At the r2SCAN meta-GGA level, Fe substituting for Hf in monoclinic hafnia (space group #14) (net spin 6 μB at charge +2 and 5 μB at charge +1) (remark: the same atoms are lower as another defect; the spin is unsure; one charge would lose its carrier to a band; such energies were too low in their lab check) shows a vertical PL energy, conduction band electron captured by the defect at q = +2 of 4.15 eV.

At the HISS level, a vacancy–H defect pair (V_O–H_i) in IGZO (space group #10) (with its cations ordered, on the O site with 3 In + 1 Zn neighbours at a mean 2.12 Å, net spin 1 μB at charge +2 and 0 μB at charge +1, in a metastable form at charge +1) (remark: one charge is never the lowest (negative U); the pair isn't bound at some charges; such values missed their lab check) shows a vertical PL energy, conduction band electron captured by the defect at q = +2 of 0.07 eV, a vertical photoionization energy for electron emission from charge state +1 of 2.58 eV, an Eem for hole capture at q = +1 (vertical, if radiative) of 1.46 eV and a vertical photoionisation energy for hole release from charge state +2 of 3.98 eV.

According to DD-r²SCAN, interstitial Si in 4H-SiC (space group P63mc) (net spin 0 μB at charge +4 and 1 μB at charge +3, in a metastable form at charge +4) (remark: one charge is never the lowest (negative U); an unsure charge correction; such values missed their lab check) has a vertical PL energy, conduction band electron captured by the defect at q = +4 of 3.00 eV and a vertical photoionisation energy for hole release from charge state +4 of 0.50 eV.

According to HISS, As substituting for Si in low quartz (silicon dioxide) (net spin 0 μB at charge +1 and 1 μB at charge 0) (remark: one charge is never the lowest (negative U); such values missed their lab check) has a vertical PL energy, conduction band electron captured by the defect at q = +1 of 0.87 eV, a vertical photoionization energy for electron emission from charge state 0 of 6.78 eV, an Eem for hole capture at q = 0 (vertical, if radiative) of 2.20 eV and a vertical photoionisation energy for hole release from charge state +1 of 8.10 eV.

At the HSE06 hybrid DFT level, As substituting for N in β-silicon nitride (on the N site with 3 Si neighbours at a mean 1.73 Å, net spin 0 μB at charge +2 and 1 μB at charge +1) (remark: one charge is never the lowest (negative U); such energies were too low in their lab check) shows a vertical PL energy, conduction band electron captured by the defect at q = +2 of 2.25 eV, a vertical photoionization energy for electron emission from charge state +1 of 5.33 eV, an Eem for hole capture at q = +1 (vertical, if radiative) of 0.44 eV and a vertical photoionisation energy for hole release from charge state +2 of 3.52 eV.

According to HISS, Li substituting for In in bixbyite indium(III) oxide (on the In site with 6 O neighbours at a mean 2.19 Å, net spin 1 μB at charge -1 and 0 μB at charge -2) (remark: one charge is never the lowest (negative U); the host also self-traps holes; such values missed their lab check) has an Eem for hole capture at q = -2 (vertical, if radiative) of 0.63 eV and a vertical photoionisation energy for hole release from charge state -1 of 3.23 eV.

According to DD-r²SCAN, Mg on Ga's site in β-Ga2O3 (space group C2/m) (on the Ga site with 6 O neighbours at a mean 2.00 Å, net spin 1 μB at charge 0 and 0 μB at charge -1) (remark: the host also self-traps holes; this level is far from its measurements; such values missed their lab check) has an Eem for hole capture at q = -1 (vertical, if radiative) of 0.40 eV and a vertical photoionisation energy for hole release from charge state 0 of 3.07 eV.

According to HISS, W substituting for Zr in m-zirconium dioxide (net spin 2 μB at charge 0 and 3 μB at charge -1) (remark: the host also self-traps holes; such values missed their lab check) has an Eem for hole capture at q = -1 (vertical, if radiative) of 3.98 eV.